DFT results

Within r2SCAN, TaCrMnGa (F4̄3m) is found to have an imaginary part of the interband dielectric function at 0.5 eV of 35, an imaginary part of the interband dielectric function at 0.75 eV of 26, an imaginary part of the interband dielectric function at 1 eV of 23, an imaginary part of the interband dielectric function at 1.25 eV of 24, an imaginary part of the interband dielectric function at 1.5 eV of 21 and an imaginary part of the interband dielectric function at 2 eV of 23.
Within r2SCAN, MgGa₂P₂ (P6₃/mmc) is found to have an imaginary part of the interband dielectric function at 3 eV of 11 and an imaginary part of the interband dielectric function at 5 eV of 15.
Within r2SCAN, LaRhPd (Imma) is found to have an imaginary part of the interband dielectric function at 0.5 eV of 45, an imaginary part of the interband dielectric function at 0.75 eV of 37, an imaginary part of the interband dielectric function at 1 eV of 33, an imaginary part of the interband dielectric function at 1.25 eV of 39, an imaginary part of the interband dielectric function at 1.5 eV of 39 and an imaginary part of the interband dielectric function at 2 eV of 23.
Sc₄Rh₂PdIn (R3̄m) was studied in r2SCAN, where its imaginary part of the interband dielectric function at 0.5 eV equals 78, its imaginary part of the interband dielectric function at 0.75 eV equals 43, its imaginary part of the interband dielectric function at 1 eV equals 21, its imaginary part of the interband dielectric function at 1.25 eV equals 11, its imaginary part of the interband dielectric function at 1.5 eV equals 8.1 and its imaginary part of the interband dielectric function at 2 eV equals 6.5.
Within r2SCAN, PrRu4B4 (I41/acd) is found to have an imaginary part of the interband dielectric function at 0.5 eV of 40, an imaginary part of the interband dielectric function at 0.75 eV of 25, an imaginary part of the interband dielectric function at 1 eV of 28, an imaginary part of the interband dielectric function at 1.25 eV of 35, an imaginary part of the interband dielectric function at 1.5 eV of 33 and an imaginary part of the interband dielectric function at 2 eV of 29.
Within r2SCAN+rVV10, Ag2BeSnTe4 (I-42m) is found to have an imaginary part of the interband dielectric function at 0.5 eV of 4.7, an imaginary part of the interband dielectric function at 0.75 eV of 5.9, an imaginary part of the interband dielectric function at 1 eV of 3.2, an imaginary part of the interband dielectric function at 1.25 eV of 2.8, an imaginary part of the interband dielectric function at 1.5 eV of 3.5 and an imaginary part of the interband dielectric function at 2 eV of 3.1.
CaAu5Zn2 (Immm) was studied in r2SCAN, where its imaginary part of the interband dielectric function at 3 eV equals 5.4 and its imaginary part of the interband dielectric function at 5 eV equals 4.8.
Sc₂Pd₉Cu (P4/mmm) was studied in r2SCAN, where its imaginary part of the interband dielectric function at 3 eV equals 14 and its imaginary part of the interband dielectric function at 5 eV equals 6.7.
Within r2SCAN, V5Mo4Al (P4/mmm) is found to have an imaginary part of the interband dielectric function at 3 eV of 22 and an imaginary part of the interband dielectric function at 5 eV of 14.
NbCo (Pnma) was studied in r2SCAN, where its imaginary part of the interband dielectric function at 3 eV equals 25 and its imaginary part of the interband dielectric function at 5 eV equals 13.
Within r2SCAN, YVB₄ (P6/mmm) is found to have an imaginary part of the interband dielectric function at 0.5 eV of 34, an imaginary part of the interband dielectric function at 0.75 eV of 37, an imaginary part of the interband dielectric function at 1 eV of 35, an imaginary part of the interband dielectric function at 1.25 eV of 30, an imaginary part of the interband dielectric function at 1.5 eV of 27 and an imaginary part of the interband dielectric function at 2 eV of 23.
Within r2SCAN+rVV10, Pd2TiTe3 (P21/m) is found to have an imaginary part of the interband dielectric function at 0.5 eV of 42, an imaginary part of the interband dielectric function at 0.75 eV of 22, an imaginary part of the interband dielectric function at 1 eV of 14, an imaginary part of the interband dielectric function at 1.25 eV of 10, an imaginary part of the interband dielectric function at 1.5 eV of 9.9 and an imaginary part of the interband dielectric function at 2 eV of 14.